At the r²SCAN level, an O atom (bonded to 1 In, 2 Ga and 1 Zn at 1.85 to 2.60 Å) in amorphous InGaZnO4 of low density (5.53 g/cm³) (defect-free, quenched sample 3) (remark: such values missed their lab check; a learned potential made the glass) shows a ¹⁷O quadrupole coupling constant (C_Q) of -3.27 MHz and an asymmetry η_Q of the quadrupole coupling tensor of 0.33.